Calculated properties

Task: estimate the r²SCAN result for rock-salt titanium carbide.
Answer: room-temperature resistivity 11.7 μΩ-cm
Experimentally, it has a resistivity of 50 μΩ cm (NaCl type).

Task: estimate the r2SCAN+U result for LuMoO4 [C2/c, No. 15] (temperature: 300).
Answer: Γ_4ph/Γ_total of heat-carrying phonons at 300 K (r2SCAN+U, BTE) 4.1 % and Λ50 (r2SCAN+U phonon BTE, 300 K) 34.5 nm

Q: What does r²SCAN give for Fe2GeS4 [Pnma]?
A: The cell volume per atom is 18.7 Å³ per atom.

Task: estimate the G0W0@r2SCAN result for FeGaRh2O6 [R3, No. 146] (start: r²SCAN).
Answer: fundamental gap from single-shot GW on top of r²SCAN 2.14 eV, smallest direct QP gap between same-spin bands from single-shot GW on r2SCAN 2.19 eV, CBM spin splitting (G0W0, r²SCAN starting point) 0.00 eV and spin splitting ΔE_VBM (G₀W₀/r²SCAN) 0.00 eV

Task: estimate the r2SCAN, at 300 K with vibrations result for Hf2TiTaAl3 [P6mm, No. 183].
Answer: equilibrium volume at 300 K (r2SCAN + phonons) 17.76 Å³ per atom

Q: What does r2SCAN+rVV10 give for MgRhTe [F-43m]?
A: The cell volume per atom is 19.8 Å³ per atom.

Task: estimate the r2SCAN+rVV10, from the Fermi surface result for Mo3S4 [R-3].
Answer: mean intraband plasma frequency 1.67 eV

Q: What does r²SCAN give for LiCa4Ni3H12 [Im-3m, No. 229] (spin-orbit: if heavy)?
A: The minimum over directions of the phonon-limited resistivity ρ at 300 K (r2SCAN, with SOC correction if any) is 9.44 μΩ-cm, the resistivity along the most resistive direction divided by that along the least resistive (r²SCAN, any spin-orbit correction included) is 1.00, the phonon-limited resistivity at 77 K from the Ziman formula (r2SCAN, including any spin-orbit correction) is 0.55 μΩ-cm, the relative temperature coefficient of the electron-phonon resistivity, d(ln ρ)/dT, at 300 K is 0.683 % per K, the Drude relaxation time at 300 K (r2SCAN, with any spin-orbit correction) is 32.8 fs and the bare plasma frequency from the r2SCAN functional, after any correction for spin-orbit effects is 3.97 eV.

Task: estimate the HSE result for LaMgIO6 [P312, No. 149] (temperature: 300).
Answer: κL,c (300 K, BTE, HSE06) 6.44 W/(m·K)

Task: estimate the PBE0 result for AcZrNbO6 [P2/m, No. 10].
Answer: net spin moment 0.00 μB/atom

Task: estimate the r²SCAN result for ZnGa2GeN4 [Pmn2_1, No. 31].
Answer: net spin moment 0.00 μB/atom

Q: What does r²SCAN give for Sc5HfIr12Al6 [P-3m1, No. 164]?
A: The density is 13.22 g/cm³, the formation energy with respect to competing phases is 14 meV per atom, the crystal binding energy relative to isolated atoms is 6.64 eV atom⁻¹ and the density of states at the Fermi energy is 0.30 per eV per atom.

Q: What does r²SCAN give for Mg2Be4CN2F2 [I4/mmm, No. 139]?
A: The formation energy from the elements is -1.44 eV atom⁻¹.

Q: What does r²SCAN give for CoGaGe [F-43m]?
A: The principal plasma energy ratio ħω_p,mid/ħω_p,max is 1, the fraction of incident solar radiation absorbed by a flat surface is 38 %, the T_vis (daylight, 10 nm thick film) is 30 %, the −ε′/ε″ (555 nm) is 0.00, the reflectivity at 555 nm is 47 % and the polarization contrast in reflectance at 555 nm is 0 points.

Q: What does r2SCAN+rVV10 give for La2ZrS5 [Pnma, No. 62]?
A: The density is 5.02 g/cm³, the formation energy with respect to competing phases is -71 meV per atom and the crystal binding energy relative to isolated atoms is 6.06 eV atom⁻¹.
In the lab, La2ZrS5 (Pnma) shows a density of 5.05 g/cm³.

Task: estimate the r²SCAN result for CaGe2 (calcium digermanide) [P-3m1, No. 164].
Answer: net spin moment 0.00 μB/atom

Task: estimate the r²SCAN result for SrCoSi3 [I4mm, No. 107].
Answer: K0 103 GPa

Q: What does r²SCAN give for a (0001)-oriented NiPd2GaTe2 surface [P6_3/mmc, No. 194] (spin-unpolarized)?
A: The workfunction is 4.57 eV.

Task: estimate the r²SCAN result for SrSn4 [Cmcm].
Answer: density 6.44 g/cm³, formation energy with respect to competing phases 69 meV per atom, crystal binding energy relative to isolated atoms 3.26 eV atom⁻¹ and density of states at the Fermi energy 0.46 per eV per atom

Task: estimate the HSE result for ordered Rb0.5K0.5Te [P-62m, No. 189].
Answer: calculated energy gap 1.01 eV

Task: estimate the r2SCAN+rVV10 result for chalcopyrite-type zinc tin antimonide.
Answer: density 5.72 g/cm³, formation energy with respect to competing phases -41 meV per atom and crystal binding energy relative to isolated atoms 2.77 eV atom⁻¹
Experimentally, ZnSnSb2 (I-42d) has a density of 5.752 g/cm³ (chalcopyrite, X-ray).

Q: What does a learned potential, harmonic, on a structure that the potential relaxed and DFT didn't give for LiNb3 [Cmme, No. 67]?
A: The lowest zone-center optical phonon frequency (MLIP, imaginary shown as negative) is 13 cm^-1, the highest Γ-point phonon frequency without LO-TO splitting (machine-learning potential) is 323 cm^-1, the lowest phonon frequency at cell-doubling wavevectors from a machine-learning potential (negative if imaginary) is 2 cm^-1, the imaginary soft-mode frequency from an ML potential (most negative value, 0 if none) is 0 cm^-1, the phonon ω_max (MLIP) is 391 cm^-1 and the average vibrational frequency calculated with a machine-learned force field is 171 cm^-1.

Q: What does r²SCAN give for the (11-22) surface of HfZr [P-6m2]?
A: The surface energy is 2.03 J/m².

Task: estimate the r2SCAN+D4 result for PtAu4H [R-3m, No. 166].
Answer: smallest principal value of the plasma frequency tensor 3.79 eV, largest principal value of the plasma frequency tensor 8.41 eV, plasma frequency for light polarized along a 8.41 eV, plasma frequency along the b axis 8.41 eV, plasma frequency along the c axis 3.79 eV and root-mean-square band velocity at EF 10.56 10⁵ m/s

Q: What does r²SCAN give for Ge31Si [I-43m, No. 217]?
A: The formation energy from the elements is 0.00 eV atom⁻¹.

Task: estimate the at 0 K, r2SCAN result for ordered K3Ta1.5Nb1.5O12B2 [Pm, No. 6].
Answer: largest component of the clamped Pockels tensor 27.82 pm/V, highest ratio of constant-strain n³r to relative permittivity along the field 3.18 pm/V and clamped (n³r)_max 231.6 pm/V

Task: estimate the r2SCAN+rVV10 result for RuI2 [P-3m1].
Answer: calculated lowest direct bandgap 1.07 eV

Task: estimate the r²SCAN result for InSnF6 [R-3, No. 148].
Answer: density 4.32 g/cm³, formation energy with respect to competing phases 121 meV per atom, crystal binding energy relative to isolated atoms 3.95 eV atom⁻¹ and density of states at the Fermi energy 0.20 per eV per atom

Q: What does HSE give for LaZnAlP2O [Pmn2_1, No. 31]?
A: The calculated lowest direct bandgap is 2.20 eV, the density is 4.36 g/cm³ and the formation energy with respect to competing phases is 103 meV per atom.

Q: What does AMSET without the carriers' screening of phonons (r2SCAN's bands fitted to HSE06's, with spin-orbit coupling) give for Li3Ti4Ir4CuSi4 [P-43m, No. 215] (temperature: 900, bands: hse06, carriers: holes, doping: 19)?
A: The thermoelectric power from AMSET for 10¹⁹ holes/cm³ at 900 K is 504 μV K⁻¹, the AMSET-calculated p-type power factor maximized over carrier concentration at 900 K is 23.3 μW/(cm K²), the p-type PF_max (AMSET, best axis, 900 K) is 23.3 μW/(cm K²), the thermoelectric power factor (PF) anisotropy ratio, best/worst axis, with hole doping optimized for the best axis (AMSET, T = 900 K) is 1.0 and the dimensionless figure of merit at 900 K, optimized over hole concentration, for an assumed phonon thermal conductivity is 1.02.

Task: estimate the HSE result for MnSe (manganese selenide) [P6_3/mmc, No. 194].
Answer: calculated energy gap 2.76 eV
As measured, MnSe (NaCl type, Fm-3m) has a band gap of 2.5 eV.

Task: estimate the r2SCAN+rVV10 result for TlHoTe2 [R-3m, No. 166].
Answer: cell volume per atom 33.9 Å³ per atom